* MgTiIrCu (F-43m): r2SCAN meta-GGA mean Bader basin volume V_Bader of Mg 5.0 Å³, mean Bader basin volume V_Bader of Ti 9.8 Å³, mean Bader basin volume V_Bader of Ir 27.3 Å³, mean Bader basin volume V_Bader of Cu 16.1 Å³